MgBeSn2As4 in I-4, absolute temperature 300 K by r2SCAN+rVV10 => intragrain lattice thermal conductivity along a for a grain size of 100 nm 6.3 W/m-K, κL along b in a single 100 nm grain 6.3 W/m-K, κL along c in a single 100 nm grain 5.3 W/m-K
tritin tetraoxide in Pbam, absolute temperature 600 K by DFT (r2SCAN) => intragrain lattice thermal conductivity along a for a grain size of 100 nm 1.0 W/m-K, κL along b in a single 100 nm grain 1.8 W/m-K, κL along c in a single 100 nm grain 4.6 W/m-K
MgMn2WO6 in P21/c, absolute temperature 300 K by r2SCAN+U => intragrain lattice thermal conductivity along a for a grain size of 100 nm 1.9 W/m-K, κL along b in a single 100 nm grain 2.0 W/m-K, κL along c in a single 100 nm grain 2.2 W/m-K
LaTaO4 in P2/c, at 300 K by DFT (r2SCAN) => intragrain lattice thermal conductivity along a for a grain size of 100 nm 4.4 W/m-K, κL along b in a single 100 nm grain 3.3 W/m-K, κL along c in a single 100 nm grain 4.7 W/m-K
AgIn4AlTe8 in P-42m, absolute temperature 300 K by r2SCAN+rVV10 => intragrain lattice thermal conductivity along a for a grain size of 100 nm 1.4 W/m-K, κL along b in a single 100 nm grain 1.4 W/m-K, κL along c in a single 100 nm grain 0.62 W/m-K
BaMg3(CO3)4 in R32, absolute temperature 600 K by DFT (r2SCAN) => intragrain lattice thermal conductivity along a for a grain size of 100 nm 1.6 W/m-K, κL along b in a single 100 nm grain 1.6 W/m-K, κL along c in a single 100 nm grain 1.2 W/m-K
Au2TeS in Cm, absolute temperature 600 K by r2SCAN+rVV10 => intragrain lattice thermal conductivity along a for a grain size of 100 nm 0.69 W/m-K, κL along b in a single 100 nm grain 3.2 W/m-K, κL along c in a single 100 nm grain 1.8 W/m-K
Ca3ZnMnO6 in R-3c, absolute temperature 300 K by r2SCAN+U => intragrain lattice thermal conductivity along a for a grain size of 100 nm 2.4 W/m-K, κL along b in a single 100 nm grain 2.4 W/m-K, κL along c in a single 100 nm grain 4.4 W/m-K
AgNiAlF6 in P-31c, absolute temperature 600 K by r2SCAN+U => intragrain lattice thermal conductivity along a for a grain size of 100 nm 1.6 W/m-K, κL along b in a single 100 nm grain 1.6 W/m-K, κL along c in a single 100 nm grain 0.61 W/m-K
β-lanthanum scandium borate, absolute temperature 600 K by DFT (r2SCAN) => intragrain lattice thermal conductivity along a for a grain size of 100 nm 1.9 W/m-K, κL along b in a single 100 nm grain 1.9 W/m-K, κL along c in a single 100 nm grain 1.6 W/m-K
In3O3N in R-3m, at 300 K by DFT (r2SCAN) => intragrain lattice thermal conductivity along a for a grain size of 100 nm 7.3 W/m-K, κL along b in a single 100 nm grain 7.3 W/m-K, κL along c in a single 100 nm grain 8.0 W/m-K
YScIrO6 in P-31c, absolute temperature 600 K by DFT (r2SCAN) => intragrain lattice thermal conductivity along a for a grain size of 100 nm 2.9 W/m-K, κL along b in a single 100 nm grain 2.9 W/m-K, κL along c in a single 100 nm grain 2.3 W/m-K